Simulation summary

Compound & System & Method & Remark & Quadrupole coupling C_Q of ⁶⁷Zn [MHz] \\
\hline
reduced-density amorphous InGaZnO$_{4}$ (ρ = 5.24 g cm⁻³) & Zn atom (bonded to 4 O; 3.86 Å from the defect) at an O vacancy holding one H (charge -1; as H on metal; the missing O was bonded to 1 In, 1 Ga and 1 Zn; nearest metals In at 1.5 Å, Ga at 1.7 Å, Zn at 1.9 Å, Zn at 3.4 Å and Zn at 3.4 Å) & HSE06 on r2SCAN geometries & such values missed their lab check; a learned potential made the glass; metals trap two of the electrons, and in HSE06 such forms are almost never as stable as charge +1 & -23.3 \\